DFT results

With a fit to the RPA's screening (on r²SCAN's bands), we obtain for α-Ga$_{2}$O$_{3}$ a screening wavenumber of 1.51 Å⁻¹.
Calculations on CuMg$_{2}$O$_{3}$(012) [P2$_{1}$/c] with r²SCAN+U+rVV10 yield a surface formation energy of 1.17 J/m².
With DFT-HSE06, we obtain for Sr21Gd2O24 [P2/m] a computed energy gap of 4.55 eV.
With r²SCAN+U, we obtain for AlBe$_{3}$CuO$_{5}$ [P6$_{3}$mc] a volume of 8.0 Å³ per atom.
With DFT-PBEsol, we obtain for Ir$_{3}$P$_{2}$SiZr$_{3}$ [P-62m] an enthalpy of formation of -1.21 eV per atom.
With r²SCAN+rVV10, we obtain for the (321) surface of CdAs2 [I4122] a surface formation energy of 0.70 J/m².
With DFT-r2SCAN, we obtain for Ni$_{4}$PtTaTe$_{2}$ [I4/mmm] a magnetic moment of 0.00 μB per atom.
With DFT-r2SCAN, we obtain for HRa$_{3}$(10-10) [P6$_{3}$22] a non-dissociative N$_{2}$ adsorption energy with the r2SCAN functional of -2.09 eV.
Calculations on MoCoP [P-62m] with DFT-r2SCAN yield an enthalpy of formation of -0.55 eV per atom.
Calculations on KP$_{3}$Si$_{3}$ [Pbam] with r²SCAN+rVV10 yield a shear modulus of 24 GPa and a Young's modulus of 58 GPa.
Calculations on interstitial hydrogen in FeNi$_{2}$Rh$_{3}$ [Cmmm] with DFT-r2SCAN yield a ΔM$_{tot}$ of the cell on adding one H atom of 0.07 μB and a decrease in total magnetic moment on adding one H atom of -0.07 μB.
With DFT-PBEsol, we obtain for Ba$_{2}$NbO$_{6}$Y [Fm-3m] a bulk modulus of 148 GPa.